compound	symmetry	system	method	remark	result
YGe2SbTe5	P3m1	+0.75% (0001) biaxial strain	rev-vdW-DF2	-	energy relative to the unstrained cell 0.773 meV/atom; mean in-plane stress, positive in tension 0.567 GPa
W-Mo-Al compound WMoAl10	P312	[11-20]–[1-100] shear strain: +4.5%	DFT (PBE)	doubtful	energy relative to the unstrained cell 8.172 meV/atom
gallium scandium aluminum oxide GaScAl2O6	R3	(0001) biaxial strain, ε∥ = +2%, ε⊥ = 0	PET-MAD-S 1.6 (machine-learned potential)	-	energy relative to the unstrained cell 13.15 meV/atom; mean in-plane stress, positive in tension 10.65 GPa
Cd2Zn2S3Se	P3m1	-3% (0001) biaxial strain	Stillinger-Weber (force field)	-	energy relative to the unstrained cell 18.46 meV/atom; mean in-plane stress, positive in tension -4.368 GPa
hafnium zirconium titanium nitride Hf2ZrTiN4	Cm	-3% (010) biaxial strain	PET-OMAD-S (machine-learned potential)	-	energy relative to the unstrained cell 30.80 meV/atom; mean in-plane stress, positive in tension -15.94 GPa
magnesium zinc oxide MgZn3O4	P3m1	(0001) biaxial strain, ε∥ = +2%, ε⊥ = 0	DFT (PBEsol)	-	energy relative to the unstrained cell 8.681 meV/atom; mean in-plane stress, positive in tension 5.917 GPa
zinc-blende AlP	-	-3% (110) biaxial strain	PET-OMat-S (machine-learned potential)	-	energy relative to the unstrained cell 20.03 meV/atom; mean in-plane stress, positive in tension -5.218 GPa
B20 MnSi	P213	-0.5% (001) biaxial strain	PET-OMat-S (machine-learned potential)	-	energy relative to the unstrained cell 0.636 meV/atom; mean in-plane stress, positive in tension -1.794 GPa
CuPt-ordered InGaSb2	-	uniaxial strain ε = -2.4% along [0001]	SevenNet-0 (machine-learned potential)	-	energy relative to the unstrained cell 2.398 meV/atom; uniaxial stress, positive in tension -0.965 GPa
Ni-Al compound Ni5Al3	Cmmm	(001) biaxial strain, ε∥ = -3%, ε⊥ = 0	PET-OMat-S (machine-learned potential)	-	energy relative to the unstrained cell 27.89 meV/atom; mean in-plane stress, positive in tension -13.84 GPa
europium hydride EuH2	Pnma	+1.5% (001) biaxial strain	SevenNet-l3i5+D3(BJ) (machine-learned potential)	-	energy relative to the unstrained cell 1.460 meV/atom; mean in-plane stress, positive in tension 1.188 GPa
SnGeSi4	P-1	ε = -1.5% along [010], all other strain components zero	DFT (PBEsol)	-	energy relative to the unstrained cell 2.471 meV/atom; uniaxial stress, positive in tension -2.358 GPa
Co3NiGeSi3	R3	-2% (0001) biaxial strain	PET-OMat-S (machine-learned potential)	-	energy relative to the unstrained cell 10.28 meV/atom; mean in-plane stress, positive in tension -7.505 GPa
potassium silver selenide K5AgSe3	P-62m	(0001) biaxial strain, ε∥ = +1.5%, ε⊥ = 0	PET-OMat-S (machine-learned potential)	-	energy relative to the unstrained cell 2.381 meV/atom; mean in-plane stress, positive in tension 0.616 GPa
hcp Cd	-	uniaxial strain ε = +1.5% along [11-20]	PET-MAD-S 1.6 (machine-learned potential)	-	energy relative to the unstrained cell 0.224 meV/atom; uniaxial stress, positive in tension 0.237 GPa
gallium aluminum nitride Ga3AlN4	Pm	-1.5% (001) biaxial strain	GFN1-xTB (tight binding)	-	energy relative to the unstrained cell 3.642 meV/atom; mean in-plane stress, positive in tension -3.104 GPa
tantalum vanadium oxide TaVO5	Pmn21	+0.8% (010) biaxial strain	PET-OMAD-S+D3(BJ) (machine-learned potential)	-	energy relative to the unstrained cell 1.614 meV/atom; mean in-plane stress, positive in tension 2.551 GPa
copper cadmium phosphide Cu2Cd3P10	R3m	uniaxial strain ε = +1% along [1-100]	PET-OMat-S (machine-learned potential)	-	energy relative to the unstrained cell 0.735 meV/atom; uniaxial stress, positive in tension 1.154 GPa
MoSeTe	-	isolated sheet, biaxial strain ε∥ = +1.5%	PET-MAD-S 1.6 (machine-learned potential)	-	energy relative to the unstrained cell 5.389 meV/atom; mean in-plane stress, positive in tension 1.642 N/m
InGaSSe	P3m1	+1.2% biaxial strain in the (0001) plane	MACE-MPA-0+D3(BJ) (machine-learned potential)	-	energy relative to the unstrained cell 2.321 meV/atom; mean in-plane stress, positive in tension 1.172 GPa
hexagonal La2O3	P-3m1	(0001) biaxial strain, ε∥ = +3%, ε⊥ = 0	DFT (r2SCAN)	-	energy relative to the unstrained cell 28.73 meV/atom; mean in-plane stress, positive in tension 8.643 GPa
fluorite CeO2	-	-2% (111) biaxial strain	SevenNet-0 (machine-learned potential)	-	energy relative to the unstrained cell 7.193 meV/atom; mean in-plane stress, positive in tension -4.396 GPa
lanthanum yttrium oxide La3YO6	Pm	-0.5% (001) biaxial strain	SevenNet-0 (machine-learned potential)	-	energy relative to the unstrained cell 0.180 meV/atom; mean in-plane stress, positive in tension -0.368 GPa
alpha-GeTe	-	-2.4% (10-10) biaxial strain	DFT (PBEsol)	-	energy relative to the unstrained cell 5.005 meV/atom; mean in-plane stress, positive in tension -1.669 GPa